1. Sn3ZrS3Se5 (P3m1, #156): HSE06 hybrid DFT (remark: doubtful: it includes the strain energy of another functional's geometry) formation enthalpy -0.69 eV/atom
2. Cd2Hf7O16 (R-3, #148): SOGGA (remark: doubtful: it includes the strain energy of another functional's geometry) formation enthalpy -3.15 eV/atom
3. TiNbGe2Si2 (F222, #22): GGA-PBEsol formation enthalpy -0.55 eV/atom
4. HfZr2TiN2 (Amm2): PET-OMat-S (machine-learned potential) formation enthalpy -1.29 eV/atom
5. Cd2HfZrN4 (Imma, #74), Imma atomic arrangement with 46% mixed pairs: PET-OMAD-S (machine-learned potential) formation enthalpy -0.87 eV/atom
6. Sc5PdAl4 (P4/mmm): vdW-DF2 formation enthalpy -0.55 eV/atom
7. Zn4SnS5 (R-3m, #166): GGA-PBEsol formation enthalpy -0.51 eV/atom
8. PdAu3Ga6 (P3m1): GGA-PBEsol formation enthalpy -0.32 eV/atom
9. Ti4InSiC2 (P-6m2, #187): r2SCAN meta-GGA formation enthalpy -0.86 eV/atom
10. Ge2Sn2STe3 (P4/mmm): r2SCAN meta-GGA formation enthalpy -0.10 eV/atom
11. BeSnPAs (Cc, #9): DFT-LDA (remark: doubtful: it includes the strain energy of another functional's geometry) formation enthalpy -0.20 eV/atom
12. Cu3BiSe4 (C2/m): GGA-PBEsol formation enthalpy -0.13 eV/atom
13. Zr4O4TeS3 (I4mm, #107): rev-vdW-DF2 formation enthalpy -2.56 eV/atom
14. HfZr7C4N (R3m, #160): LAK (remark: doubtful: it includes the strain energy of another functional's geometry) formation enthalpy -0.97 eV/atom
15. Mo3Co4Ni5 (P4/mmm, #123): MACE-MPA-0 (machine-learned potential) formation enthalpy 0.03 eV/atom
16. Mo2SnS3Se3 (P3m1, #156): LAK (remark: doubtful: it includes the strain energy of another functional's geometry) formation enthalpy -0.42 eV/atom